According to r2SCAN, CaAg3F6 [Cmmm, no. 65] (remark: the magnetic order is undecided) has a total magnetic moment per atom of 0.00 μB per atom.
At the PBEsol level, Dy6Ni16Si7 [Fm-3m, no. 225] (remark: 4f moments left out) shows a total magnetic moment per atom of 0.00 μB per atom.
According to r2SCAN, Sc2InGe2 [P4/mbm, no. 127] has a total magnetic moment per atom of 0.00 μB per atom.
At the r2SCAN level, Zr4Fe7Si [R-3m, no. 166] (remark: the magnetic order is undecided) shows a total magnetic moment per atom of 0.97 μB per atom.
According to r²SCAN+rVV10, alpha-zinc diphosphide [P43212, no. 96] has a total magnetic moment per atom of 0.00 μB per atom.
According to r2SCAN, Hf4In3C2 [P3m1] (remark: the magnetic order is undecided) has a total magnetic moment per atom of 0.00 μB per atom.
According to HSE06, Sr7HgZn16O24 [P2/m, no. 10] has a total magnetic moment per atom of 0.00 μB per atom.
According to r²SCAN+rVV10, ScI2Cl [C2/m, no. 12] has a total magnetic moment per atom of 0.00 μB per atom.
According to r2SCAN, Ta4Si3N8 [P63/mmc, no. 194] has a total magnetic moment per atom of 0.00 μB per atom.
At the r2SCAN level, YInAl2O6 [Pmc21] shows a total magnetic moment per atom of 0.00 μB per atom.
At the r2SCAN level, SrLa7Zr6N14 [R-3, no. 148] shows a total magnetic moment per atom of 0.00 μB per atom.
At the r²SCAN+rVV10 level, Y9Bi5O5 [P4/n, no. 85] shows a total magnetic moment per atom of 0.00 μB per atom.
According to r2SCAN, Ta2Ga2N [P63/mmc, no. 194] has a total magnetic moment per atom of 0.00 μB per atom.
At the r2SCAN level, Ti3SiB4 [P63/mmc, no. 194] shows a total magnetic moment per atom of 0.00 μB per atom.
At the r2SCAN level, NiPt [Pmma, no. 51] shows a total magnetic moment per atom of 0.68 μB per atom. Experimentally, NiPt (disordered, Fm-3m) has a saturation moment per atom of 0.25 μB (disordered, vibrating sample magnetometer).
According to PBEsol, KZr5Se6 [P-6m2] has a total magnetic moment per atom of 0.00 μB per atom.
According to r2SCAN, Hf2ZrN2 [R-3m, no. 166] has a total magnetic moment per atom of 0.00 μB per atom.
According to r2SCAN, CaNiPd4Zn4 [P4/m, no. 83] has a total magnetic moment per atom of 0.00 μB per atom.
According to HSE06+D3, In(OH)2F [Pmn21, no. 31] has a total magnetic moment per atom of 0.00 μB per atom.
At the r2SCAN level, BaSc6Se9 [P-31m] shows a total magnetic moment per atom of 0.00 μB per atom.
At the r2SCAN level, CuZn2Ta2N5 [Cmc21, no. 36] shows a total magnetic moment per atom of 0.00 μB per atom.
At the r²SCAN+rVV10 level, Cs2Ta2Te3Se3 [P3m1, no. 156] shows a total magnetic moment per atom of 0.00 μB per atom.
At the r²SCAN+rVV10 level, Ca5As3 [P63/mcm, no. 193] (remark: the magnetic order is undecided) shows a total magnetic moment per atom of 0.12 μB per atom.
According to r2SCAN, GaAlGeO5 [P21/c, no. 14] has a total magnetic moment per atom of 0.00 μB per atom.
According to r2SCAN, LaPd5Al2 [I4/mmm, no. 139] has a total magnetic moment per atom of 0.00 μB per atom.
At the r2SCAN level, Ta7Sn2H [I4/mmm, no. 139] shows a total magnetic moment per atom of 0.00 μB per atom.
At the r2SCAN level, ScW6O12 [R-3, no. 148] shows a total magnetic moment per atom of 0.00 μB per atom.
At the r2SCAN level, Rb2Lu2Ti3O10 [Pbca, no. 61] shows a total magnetic moment per atom of 0.00 μB per atom.
According to r2SCAN, Co5Ni3Pt7 [Cmmm, no. 65] (remark: the magnetic order is undecided) has a total magnetic moment per atom of 1.02 μB per atom.
At the HSEsol level, Mg16Ge16Sb31N [P2] shows a total magnetic moment per atom of 0.00 μB per atom.
At the r2SCAN level, Na4Pd2Pt2InGa [P2/m, no. 10] shows a total magnetic moment per atom of 0.00 μB per atom.
At the r²SCAN+rVV10 level, TlInO2 [R32] shows a total magnetic moment per atom of 0.00 μB per atom.